DFT results

Formula & Case & Functional & Remark & Reaction energy at infinite separation of the adsorbed species [eV] \\
\hline
dissociation of adsorbed HCOOH into adsorbed COOH and H on Rh(111) with 1.9 preadsorbed Cp ligands per nm² & surface cell area 1.57 nm² & r2SCAN+rVV10//rev-vdW-DF2 & not checked against measurements; an adsorbed state may be short-lived; the slab's lower magnetic state isn't used & -0.92 \\